compound & space group & method & result \\
\hline
Ba$_{8}$AsP$_{3}$Br$_{4}$ & R$\bar{3}$m & r²SCAN+rVV10 shifted to the HSE06 gap & refractive index at long wavelengths 2.33; electronic permittivity 5.42; refractive index at 589 nm 2.69; birefringence at long wavelengths 0.023; birefringence at 589 nm 0.047; onset of direct absorption at 1 per μm 1.85 eV \\
CuAgPO$_{4}$ & Pbca & DFT-r2SCAN & energy above hull 6 meV/atom; cohesive energy 4.57 eV/atom; density 5.24 g/cm³ \\
LaFeGa2 & Cmcm & DFT-r2SCAN & states at the Fermi level 0.51 per eV per atom \\
TaGaBa$_{2}$O$_{6}$ & Fm$\bar{3}$m & DFT-r2SCAN & mean electron mass 1.60 m_e \\